Calculated properties

A C atom (in a molecule with no bond to the surface; bonded to O and 2 C; one of 2 alike) of intact adsorbed 2,2,6,6-tetramethyl-3,5-heptanedione (enol) on α-cristobalite SiO₂(101) surface with 2.4 OSi(CH3)3 and 2.4 OH groups per nm² (surface concentration Γ = 0.61 nm⁻²) was studied in PBEsol ΔSCF on r²SCAN+rVV10 geometries (remark: not checked against measurements; one of several forms of this termination), where its core-level C 1s binding-energy shift (relative to C bonded to O and 2 C in gaseous Hthd, a mean over 2 such atoms) equals -0.13 eV.
Within HSE06 ΔSCF on r²SCAN+rVV10 geometries, a surface Hf atom (bonded to 4 F and O, and to N of the adsorbate; 0.1 Å above the adsorbate-free surface's top heavy atom) beside intact adsorbed Hf(NEtMe)4 on monoclinic HfO₂ (1̄11) surface after fluorination (18.3 × 10¹⁴ F atoms/cm²) (surface concentration Γ = 0.76 nm⁻²) (remark: its lab check passed, but had no case like this; the surface is metastable, as it has a lower form; a bond of the surface opens; less sure, as electrons probably drifted into a level that the hole pulls down; less sure for a transition metal in a compound) is found to have a XPS chemical shift of Hf 4f7/2 from the substrate component of 0.46 eV.